| Crystal | Space group | Functional | Result |
|---|---|---|---|
| F6 Ir1 Sr1 | R-3, No. 148 | DFT (r2SCAN) | electron mass (in the ab plane) 22 m_e; electron mass (along c) 11 m_e |
| Cl6 Co1 Ni1 Tl1 | P312, No. 149 | r²SCAN+U+rVV10 | electron mass (in the ab plane) 5.6 m_e; electron mass (along c) 3.3 m_e |
| MgHgTe2 | P3m1 | r²SCAN+rVV10 | electron mass (in the ab plane) 0.069 m_e; electron mass (along c) 0.13 m_e |
| Rb2Te2 | P-62m | r²SCAN+rVV10 | electron mass (in the ab plane) 4.5 m_e; electron mass (along c) 0.098 m_e |
| Cu4 Fe1 Ge2 S7 | C2, No. 5 | DFT (r2SCAN) | electron mass (at 2° from the normal to the bc plane) 4.2 m_e; electron mass (at 2° from c) 9.4 m_e; electron mass (along b) 13 m_e |
| TlInSn2Br6 | R3 | r²SCAN+rVV10 | electron mass (in the ab plane) 0.83 m_e; electron mass (along c) 0.94 m_e |
| Ba2 O11 V3 Y1 | P2$_1$/c, No. 14 | DFT (r2SCAN) | electron mass (along b) 2.9 m_e; electron mass (at 2° from c) 11 m_e |
| C$_{18}$H$_{18}$N$_4$O$_8$S$_2$Zn | P-1, No. 2 | r²SCAN+rVV10 | electron mass (at 11° from [1−10]) 11 m_e; electron mass (at 16° from [110]) 30 m_e |